## Si dangling bond with two C back-bonds and one N back-bond near the nitridated SiO$_{2}$/4H-SiC(11-20) interface, 0.6 Å into the 4H-SiC from interface 2, total charge 0, reaction: Si• + H2O → Si-OH + H
LC-ωPBE + transition-state theory with a kT/h prefactor results
remark: one path at one site in one model; the bonds that change differ from those named; an end point may not be fully relaxed; the path dips below its start; the reactants have a lower arrangement; not checked against measurements
decadic logarithm of the forward rate constant in 1/s, corrected for zero-point energy, at 125 °C: 2.6
decadic logarithm of the forward rate constant in 1/s, corrected for zero-point energy, at 400 °C: 7.0

## three-coordinated Si bonded to one Ge, one O and one Si near the interface of HfO$_{2}$/SiO$_{2}$ on Si$_{0.75}$Ge$_{0.25}$(001) biaxially strained to Si, 0.6 Å into the Si0.75Ge0.25 from interface 1, the upper (001) face of Si0.75Ge0.25 against SiO2, total charge 0, reaction: Si-H + H2O → Si-OH + H2
HISS + transition-state theory with a kT/h prefactor results
remark: one path at one site in one model; the molecule starts bonded to another atom; not checked against measurements
decadic logarithm of the forward rate constant in 1/s, corrected for zero-point energy, at 125 °C: -32.4
decadic logarithm of the forward rate constant in 1/s, corrected for zero-point energy, at 400 °C: -13.7